Computed values

Compound & Space group & Case & Theory & Remark & Result \\
\hline
tetragonal BNi2 & I4/mcm & - & DFT-r2SCAN & - & avg. on-site spring constant k of Ni 199 N/m; avg. on-site spring constant k of B 143 N/m \\
LuAG (Al5Lu3O12) & - & - & DFT-r2SCAN & - & root-mean-square displacement of Lu along one axis at 298 K 0.059 Å; root-mean-square displacement of Al along one axis at 298 K 0.057 Å; root-mean-square displacement of O along one axis at 298 K 0.066 Å \\
tetragonal O6Rh2U & P42/mnm & positive charge carriers (holes) & HSE06 + spin-orbit coupling & - & maximum power factor per unit relaxation time (PF/τ) at 300 K 21 ×10¹⁰ W/(m K² s); maximum power factor per unit relaxation time (PF/τ) at 600 K 36 ×10¹⁰ W/(m K² s); maximum power factor per unit relaxation time (PF/τ) at 900 K 40 ×10¹⁰ W/(m K² s) \\
MnAl12 & Im-3 & Mn 2p core level, reference: ferromagnetic MnP, in space group 62 & DFT-r2SCAN & - & Fermi-level-referenced binding energy (BE) 638.37 eV; core-level shift -0.33 eV; initial-state component of the XPS chemical shift -0.44 eV; relaxation contribution to the binding energy shift 0.11 eV \\
monoclinic Cl8Na2Ti3 & C2/m & - & r2SCAN+U & - & root-mean-square displacement of Na along one axis at 298 K 0.162 Å; root-mean-square displacement of Ti along one axis at 298 K 0.124 Å; root-mean-square displacement of Cl along one axis at 298 K 0.136 Å \\
monoclinic S8TlV5 & Cm & - & r2SCAN and HSE06 & - & elastic stiffness constant C46 12.0 GPa \\
orthorhombic BaMgS2 & Pnma & - & r2SCAN+rVV10 and r2SCAN & - & wavenumber of the most intense infrared band 329 cm^-1; highest infrared intensity among the vibrational modes 355 km/mol; total infrared intensity 1554 km/mol; max. polar LO freq. 436 cm^-1 \\
trigonal N2STh2 & P-3m1 & electron carriers & HSE06 + spin-orbit coupling & - & Seebeck coefficient at 900 K and a carrier concentration of 1e+18 cm⁻³ -619 μV/K; Seebeck coefficient at 900 K and a carrier concentration of 1e+19 cm⁻³ -423 μV/K; Seebeck coefficient at 900 K and a carrier concentration of 1e+20 cm⁻³ -241 μV/K; Seebeck coefficient at 900 K and a carrier concentration of 1e+21 cm⁻³ -108 μV/K \\
L-FOSb & Pnma & positive charge carriers (holes) & HSE06 + spin-orbit coupling & - & Seebeck coefficient at 300 K and a carrier concentration of 1e+18 cm⁻³ 533 μV/K; Seebeck coefficient at 300 K and a carrier concentration of 1e+19 cm⁻³ 336 μV/K; Seebeck coefficient at 300 K and a carrier concentration of 1e+20 cm⁻³ 150 μV/K; Seebeck coefficient at 300 K and a carrier concentration of 1e+21 cm⁻³ 37 μV/K \\
monoclinic O9V3Zr & Cc & - & r2SCAN+U and HSE06 & signs depend on the cell's orientation & piezoelectric charge constant (d31) -2.3 pC/N; piezoelectric charge constant (d32) -2.6 pC/N; piezoelectric charge constant (d33) 1.9 pC/N; piezoelectric charge constant (d35) -0.1 pC/N \\
orthorhombic CKN & Pmmn & - & DFT-r2SCAN & - & wavenumber of the most intense infrared band 165 cm^-1; highest infrared intensity among the vibrational modes 78.8 km/mol; total infrared intensity 268 km/mol; max. polar LO freq. 2143 cm^-1 \\
BaAgP & P63/mmc & at 300 K & r2SCAN+rVV10 & - & phonon thermal conductivity 4.3 W/(m K); isotope-pure lattice thermal conductivity (LTC) 4.3 W/(m K); lattice thermal conductivity κL for 100 nm grains 3.1 W/(m K); thermal diffusivity of the lattice 2.8 mm²/s; constant-volume heat capacity 1.55 MJ/(m³ K); mode-heat-capacity-weighted average anharmonic linewidth as a percentage of frequency 1.3 \\